First-principles data

| compound | system | theory | remark | core-level C 1s binding energy (from the Fermi level, calibrated to one measured line) [eV] |
|---|---|---|---|---|
| clean (0001) surface of cobalt | C atom (in C2H6Ga; bonded to 3 H and Ga; one of 2 alike) of the adsorbed product of the step GaMe3 → GaMe2* + Me*, θ = 1.19 nm⁻² | PBEsol ΔSCF on r2SCAN+rVV10 geometries | its lab check passed, but had no case like this; the product may have lower forms | 283.20 |